Calculated properties

## monoclinic As2Se3 [P21/c], interstitial Pt
r²SCAN+rVV10 with HSE06 band edges results
remark: a lower state may be missing; spin-orbit coupling matters here, and is left out; less sure for a partly filled d or f shell
(0/2+) level relative to the valence band maximum: 0.79 eV
(0/2+) level's depth below the conduction band minimum: 1.21 eV
(2-/0) level relative to the valence band maximum: 1.62 eV
(2-/0) level's depth below the conduction band minimum: 0.38 eV

## rhombohedral Bi2Se3, Pb substitutional on Bi
r²SCAN+rVV10 with HSE06 band edges + a hydrogenic model with r²SCAN's band mass results
remark: spin-orbit coupling matters here, and is left out; this method missed its lab check
(-/0) level relative to the valence band maximum: 0.00 eV
(-/0) level's depth below the conduction band minimum: 0.81 eV

## alpha-SnO [P4/nmm], Mo on Sn's site
DD-RSH-CAM results
remark: an unsure finite-size correction; less sure for a partly filled d or f shell; a charge may not be stable; the host's gap may be too wide; this method missed its lab check
(0/+) level relative to the valence band maximum: 0.11 eV

## rhombohedral BaTiO3, Sc substitutional on Ba
hybrid DFT (HSE06) results
remark: less sure for a partly filled d or f shell; the host's gap is unsure; this method missed its lab check
(0/+) level relative to the valence band maximum: 3.56 eV
(0/+) level's depth below the conduction band minimum: 0.60 eV

## luzonite-type Ga0.75Al0.25As, Au substitutional on Ga, alloy with an ordered atomic arrangement
hybrid DFT (HSE06) results
remark: not converged with the cell's size; spin-orbit coupling matters here, and is left out; less sure for a partly filled d or f shell; a lower state may be missing
(-/0) level relative to the valence band maximum: 0.40 eV
(-/0) level's depth below the conduction band minimum: 1.27 eV

## monoclinic HfO2, Sn substitutional on Hf paired with an Y substitutional on Hf, lowest-energy structure taken separately for each charge
HSEsol results
remark: not checked against measurements
(-/0) level relative to the valence band maximum: 0.60 eV
pressure coefficient of the energy separation from the VBM up to the (0/-1) level: 1 meV/GPa
∂(E_CBM − ε(0/-1))/∂P: 10 meV/GPa

## monoclinic ZrO2, F substitutional on O paired with a Ti substitutional on Zr, lowest-energy structure taken separately for each charge
DFT (r2SCAN) results
remark: not checked against measurements
(0/+) level relative to the valence band maximum: 3.01 eV
pressure coefficient of the energy separation from the VBM up to the (+1/0) level: 14 meV/GPa
∂(E_CBM − ε(+1/0))/∂P: -13 meV/GPa

## ordered Mg0.5Zn0.5O [#26], Mn substitutional on Mg, alloy with an ordered atomic arrangement
r²SCAN with HSE06 band edges results
remark: less sure for a partly filled d or f shell; the host's gap may be too narrow; this method missed its lab check
(+/2+) level relative to the valence band maximum: 1.02 eV
(+/2+) level's depth below the conduction band minimum: 2.85 eV
(0/+) level relative to the valence band maximum: 1.96 eV
(0/+) level's depth below the conduction band minimum: 1.91 eV

## β-Ga2O3, Ca substitutional on Ga paired with the H interstitial, Ga site in a shell of 6 O, mean radius 2.00 Å, charge states +1 and 0 with net moments of 1 μB and 0 μB respectively
DFT (r2SCAN) results
remark: one charge would lose its carrier to a band; this method missed its lab check
(0/+) level relative to the valence band maximum: -0.08 eV
(0/+) level's depth below the conduction band minimum: 3.10 eV

## Te at the S position paired with a vacancy of S across the layer in a free-standing 2H-MoS2 monolayer
hybrid DFT (HSE06) results
remark: such values missed their lab check
(0/+) level relative to the valence band maximum: -0.09 eV
(0/+) level's depth below the conduction band minimum: 2.31 eV
ε(+1/0) vs. vacuum: -6.46 eV
(-/0) level relative to the valence band maximum: 1.73 eV
(-/0) level's depth below the conduction band minimum: 0.49 eV
ε(0/-1) vs. vacuum: -4.65 eV

## Sn atom inserted into amorphous TiO2, average of the lowest-energy sites of the cells
HSE06 on r²SCAN geometries results
remark: not checked against measurements; a learned potential made the glass; a charge between them is left out, as it didn't stay on the guest
(2+/4+) level relative to the valence band maximum: 3.01 eV

## InAlP2 [P-4m2], Na on In's site
r²SCAN with HSE06 band edges results
remark: not converged with the cell's size
(-/+) level relative to the valence band maximum: 0.40 eV
(-/+) level's depth below the conduction band minimum: 1.87 eV